Simulation summary

Crystal; experimental value; Method; Remark; Result
ML ZrS₂ supported on Pd (111); -; r2SCAN+rVV10 with HSE06 band edges; this method failed a lab check: a barrier's change between two contacts, against spectra; "electron barrier 0.598 eV; hole barrier 1.39 eV"
film of hexagonal ScB₂ (112̄0) on orthorhombic AlGaN₂ (100) [wurtzite (11-20)]; -; r2SCAN+rVV10 with HSE06 band edges; this method failed a lab check: a barrier's change between two metals on one substrate; "electron barrier 1.25 eV; hole barrier 3.14 eV"
Fm-3m TaN(100) on Fm-3m CaO(100), fit 2; -; r2SCAN+rVV10 with HSE06 band edges; this method failed a lab check: a barrier's change between two metals on one substrate; "electron barrier 1.70 eV; hole barrier 3.61 eV"
monolayer arsenene on Au(111); -; r2SCAN+rVV10 with HSE06 band edges; this method failed a lab check: a barrier's change between two contacts, against spectra; "electron barrier 0.744 eV; hole barrier 1.36 eV"
Tb on a BP (001) substrate; -; r2SCAN with HSE06 band edges; "this method failed a lab check: a barrier's change between two contacts on one III–V crystal; this method failed a lab check: a barrier's change between two nitrides or other such compounds on Si or Ge; 4f levels left out"; "electron barrier 1.04 eV; hole barrier 0.908 eV"
film of cubic Mo (110) on hexagonal WS₂ (0001); -; r2SCAN+rVV10 with HSE06 band edges; this method failed a lab check: a barrier's change between two metals on one substrate; "electron barrier 0.581 eV; hole barrier 0.923 eV"
Ca on a GaP (001) substrate; -; r2SCAN with HSE06 band edges; "this method failed a lab check: a barrier's change between two contacts on one III–V crystal; this method failed a lab check: a barrier's change between two nitrides or other such compounds on Si or Ge"; "electron barrier 0.696 eV; hole barrier 1.54 eV"
film of hexagonal Ti (0001) on cubic KI (100); -; r2SCAN+rVV10 with HSE06 band edges; this method failed a lab check: a barrier's change between two metals on one substrate; "electron barrier 0.840 eV; hole barrier 3.87 eV"
Pm-3m AuZn(110) on Fm-3m LiI(100); -; r2SCAN+rVV10 with HSE06 band edges; this method failed a lab check: a barrier's change between two metals on one substrate; "electron barrier 3.15 eV; hole barrier 1.81 eV"
film of cubic RhSi (100) on monoclinic HfO₂ (111̄); -; r2SCAN+rVV10 with HSE06 band edges; this method failed a lab check: a barrier's change between two metals on one substrate; "electron barrier 1.69 eV; hole barrier 3.98 eV"
film of hexagonal Ti (101̄1) on cubic CdS (110); Ti on CdS: Schottky barrier for electrons = 0.84 eV (300 K, n-type, highest reported value); r2SCAN+rVV10 with HSE06 band edges; this method failed a lab check: a barrier's change between two metals on one substrate; "electron barrier 0.133 eV; hole barrier 1.98 eV"
Ti (0001) on a KMgF₃ (110) (cubic perovskite type) substrate; -; r2SCAN+rVV10 with HSE06 band edges; -; electron barrier 2.57 eV